{"formula": "Mg1 S6 Se1 Zn6", "sg": "No. 160", "case": "under 1.5 GPa pressure", "xc": "HSE06", "calculated Eg (direct) [eV]": 2.834}